First-principles data

At the r2SCAN level, gallium aluminum arsenide (Ga2AlAs3) (I-4m2, No. 119) (at 1 GPa) (remark: doubtful: two programs disagree under PBEsol) shows a lattice thermal conductivity in the c direction at 300 K of 31.09 W/(m K).